First-principles data

According to BEEF-vdW against the same mixture relaxed again, MgAlGeN3 in P21 (compare: mixture) has a BEEF-vdW energy relative to the mixture of competing phases of 5 meV/atom.